We ran DFT (r2SCAN) on Na₄SnO₃ [Cc] and found that its energy above the ground-state hull is 0.0 meV per atom, its cohesion energy is 3.55 eV/atom, its ρ is 3.25 g/cm^3 and its heat of formation with spin-orbit effects included is -1.536 eV/atom. When Y₃C [Immm] is calculated with r2SCAN+rVV10 (remark: without LO-TO splitting), the highest optical phonon frequency at Γ is 380 cm⁻¹. We ran hybrid DFT (HSE06) on LaGaZrO₅ [C2/c] and found that its optical dielectric constant is 3.81, its index of refraction is 1.95, its linear birefringence is 0.075, its below-gap reflectance is 0.104 and its electronic polarizability αe is 12.9 Å³ per formula unit. We ran HSE06 + SOC on holes in AuSnAs [C2] and found that its thermoelectric power at 600 K and a carrier density of 1e+18 cm⁻³ is -18 uV/K, its thermoelectric power at 600 K and a carrier density of 1e+19 cm⁻³ is 168 uV/K, its thermoelectric power at 600 K and a carrier density of 1e+20 cm⁻³ is 156 uV/K and its thermoelectric power at 600 K and a carrier density of 1e+21 cm⁻³ is 68 uV/K. We ran r2SCAN+rVV10 on beta-K2SO4-type Cs₂ZnCl₄ and found that its centroid of the Cs-projected phonon DOS is 53 cm⁻¹, its centroid of the Zn-projected phonon DOS is 159 cm⁻¹ and its centroid of the Cl-projected phonon DOS is 144 cm⁻¹. We ran r2SCAN + SOC on holes in β-BiB₃O₆ and found that its thermoelectric power at 600 K and a carrier density of 1e+18 cm⁻³ is 677 uV/K, its thermoelectric power at 600 K and a carrier density of 1e+19 cm⁻³ is 479 uV/K, its thermoelectric power at 600 K and a carrier density of 1e+20 cm⁻³ is 281 uV/K and its thermoelectric power at 600 K and a carrier density of 1e+21 cm⁻³ is 93 uV/K. We ran r2SCAN + SOC on NdAgPb [P63mc] (remark: The undoped crystal's own electrons and holes change the coefficient by 10 μV/K or more up to 10²⁰ per cm³ at 300 K, up to 10²⁰ at 600 K and up to 10²⁰ at 900 K, and the second set's often at heavier doping and lower temperature too. Those values, of which some even have their sign reversed, hang on the overlap, and on giving electrons and holes the same relaxation time. r2SCAN can close a real gap. In the DFT code and without spin-orbit coupling, HSE06 gives these bands no gap) and found that its ni(300 K) is 2.5e+20 cm⁻³, its ni(600 K) is 2.9e+20 cm⁻³ and its ni(900 K) is 3.5e+20 cm⁻³. We ran HSE06 + SOC on holes in CdBeTe2 [Pmn21] and found that its thermoelectric power at 600 K and a carrier density of 1e+18 cm⁻³ is 522 uV/K, its thermoelectric power at 600 K and a carrier density of 1e+19 cm⁻³ is 329 uV/K, its thermoelectric power at 600 K and a carrier density of 1e+20 cm⁻³ is 162 uV/K and its thermoelectric power at 600 K and a carrier density of 1e+21 cm⁻³ is 46 uV/K. When In2S3 [Cm] is calculated with r2SCAN and r2SCAN+rVV10 (remark: signs depend on the cell's orientation), the electrooptic constant r62 is 19.2 pm/V, the electrooptic constant r11 is 6.44 pm/V, the electrooptic constant r21 is 5.42 pm/V, the electrooptic constant r31 is 3.34 pm/V, the electrooptic constant r53 is 1.52 pm/V and the electrooptic constant r23 is -1.23 pm/V. When HoWO₄Cl [C2/m] is calculated with DFT (r2SCAN), the mean Ho on-site force constant is 193 N/m, the mean W on-site force constant is 1066 N/m, the mean O on-site force constant is 285 N/m and the mean Cl on-site force constant is 70 N/m. We ran DFT (r2SCAN) on BaPt₂P₃ [P2₁/c] (T = 300 K) and found that its lattice thermal conductivity κL is 2.6 W/m·K, its lattice thermal conductivity without isotope scattering is 2.6 W/m·K, its lattice thermal conductivity κL for 100 nm grains is 1.8 W/m·K, its lattice thermal diffusivity αL is 1.6 mm²/s, its isochoric heat capacity Cv is 1.62 MJ/(m³ K) and its heat-capacity-weighted anharmonic phonon linewidth as a percentage of frequency is 1.5. We ran r2SCAN+rVV10 on LaAs₂ [P2₁/c] (T = 600 K) and found that its κL along a is 2.5 W/m·K, its lattice contribution to the b-axis thermal conductivity is 2.0 W/m·K and its lattice thermal conductivity along [001] is 2.3 W/m·K. We ran DFT (r2SCAN) on BaCuIn3 [I4mm] and found that its superconducting transition temperature for μ* = 0.10 is 0.33 K and its superconducting transition temperature for μ* = 0.16 is 0.00 K. When WMoTe₃Se [P3m1] (T = 600 K) is calculated with r2SCAN+rVV10, the frequency below which phonons contribute 50% of κL is 55 cm⁻¹ and the frequency below which phonons contribute 90% of κL is 94 cm⁻¹. We ran DFT (r2SCAN) on La₃YSc₄O₁₂ [Pm] and found that its elastic stiffness C46 is -3.6 GPa. We ran r2SCAN+rVV10 on K4CdAs2 [R-3m] (at 300 K) and found that its κL along a is 1.3 W/m·K, its lattice contribution to the b-axis thermal conductivity is 1.3 W/m·K and its lattice thermal conductivity along [001] is 1.1 W/m·K.